First-principles data

WC run on MgCd3SeTe3 (Amm2, #38) finished: conduction-band effective mass = 0.08 m0
PBEsol run on α-Si3N4 (P31c, #159), +5.4% shear strain between [0001] and [11-20] finished: conduction-band effective mass = 0.66 m0; vs experiment: Si3N4 (amorphous): electron mass 0.5 m_e (film, approximate value)
r2SCAN run on CdMg2ZnS4 (P3m1) finished: conduction-band effective mass = 0.24 m0
HSE06+D3 run on β-KrF2, at 2 GPa finished: conduction-band effective mass = 1.05 m0
r2SCAN+rVV10 run on h-BN (P63/mmc), -3.6% uniaxial strain along [1-100], other dimensions held finished: conduction-band effective mass = 0.55 m0
revTPSS run on Zn3Hg2S4Se (I-4m2, #119) finished: conduction-band effective mass = 0.08 m0
HSE06 run on CuNCO (Cm) finished: conduction-band effective mass = 1.38 m0
r2SCAN run on Cs2Mg2Zn6As3P3 (Fmm2, #42), Fmm2 order with 57% unlike pairs finished: conduction-band effective mass = 0.24 m0
WC run on KAuCl4 (P21/c, #14), +2.4% uniaxial strain along [010] finished: conduction-band effective mass = 0.97 m0
PBEsol run on CsSrCaO6I (R3, #146) finished: conduction-band effective mass = 0.66 m0
LAK run on SO2 (Cc) finished: conduction-band effective mass = 3.73 m0
EV93 run on SrRhO6Br (P312, #149) (remark: doubtful) finished: conduction-band effective mass = 2.89 m0